Computed values

VMo2PtTe8 (P2/m) / mTASK (remark: doubtful) / density of states within about 0.4 eV of the Fermi energy: 0.442 states/eV per atom / spin polarisation near the Fermi level: 9.09 % / largest atomic spin magnetic moment: 2.232 μB
MgTaRuCu (P4222) / optB86b-vdW / density of states within about 0.4 eV of the Fermi energy: 0.599 states/eV per atom
Ni3Pt5Si4 (I-42m), I-42m site ordering, fraction of unlike pairs = 58% / PET-OMat-S (machine-learned potential) / total energy minus that of the I-42m configuration in which 75% of pairs are unlike: 22.16 meV per atom
CsPCl6 (F-43m) / PET-OMat-S (machine-learned potential) / Hill shear modulus: 1.45 GPa / VRH Young's modulus: 3.95 GPa / c11: 5.68 GPa / c12: 4.09 GPa / c44: 2.18 GPa / ν (Hill average): 0.358